[r2SCAN meta-GGA] V2MoCr (Imm2): energy width of the spin-wave spectrum = 672 meV